Computed values

According to r²SCAN+D3(BJ), the (1 1 0) surface of HfS [I4<sub>1</sub>md] (film thickness 17.9 Å) has a CBM depth below vacuum of 2.8 eV.
At the GAM level, the neutral V<sub>P</sub> defect (5-fold site) in Sc<sub>3</sub>Rh<sub>7</sub>P<sub>4</sub> [C2/m] (supercell size: 28 atoms) shows an electronic DOS in a window of about ±0.4 eV centered on the Fermi energy of 0.537 states/eV per atom.
According to r²SCAN, a free-standing 2D crystal of InSb<sub>2</sub>Se [R3m] (1L nanosheet) (remark: doubtful: it includes the strain energy of another functional's geometry) has a formation energy from the elements of -0.2 eV/atom.
According to HSE12, the (110) surface of MgTiAu4 [P4/mmm] (9.6 Å film) (remark: doubtful: it includes the strain energy of another functional's geometry) has a surface formation energy of 1.1 J/m².
According to SevenNet-0+D3(BJ) (machine-learned potential), the Pb<sub>P</sub> defect (next to 3 P) in P<sub>2</sub>Se [P2<sub>1</sub>/m] (site fraction 1/16) has a ΔE<sub>sub</sub> of 0.1 eV.
According to HISS, the (1 0 1) surface of γ-SrRh<sub>2</sub>As<sub>2</sub> (film thickness 7.6 Å) has an electronic DOS in a window of about ±0.2 eV centered on the Fermi energy of 0.181 states/eV per atom.
According to LDA, the (0 1 0) surface of ordered Ge<sub>0.5</sub>Si<sub>0.5</sub>O<sub>2</sub> [Cmmm] (film thickness 12.3 Å) has a CBM depth below vacuum of 5.5 eV.
At the r²SCAN level, the (11-20) face of RbNiInCl6 [#149] (9.5 Å slab) shows a net magnetization of 0.2 μ_B/atom.
At the r²SCAN level, the neutral Zr<sub>V</sub> defect in ZrVO<sub>4</sub>F [C2/m] (supercell size: 28 atoms) shows an avg. 1NN radial relaxation around the defect (+ outward, − inward) of 0.211 Å and a largest atomic shift in the host crystal of 0.410 Å.
According to vdW-DF3-opt2, SrO<sub>4</sub>Cl<sub>2</sub> [Ccce] has an average electron effective mass of 0.74 m₀.
At the AM05 level, the Co<sub>Ge</sub> defect in Ti<sub>5</sub>Ge<sub>3</sub> [P6<sub>3</sub>/mcm] (site fraction 1/12) (remark: doubtful: it includes the strain energy of another functional's geometry) shows a ΔE<sub>sub</sub> of 1.8 eV.
At the HISS level, the (10-10) surface of CaSb [P63/mmc] (8.2 Å film) shows a calculated band gap of 0.4 eV.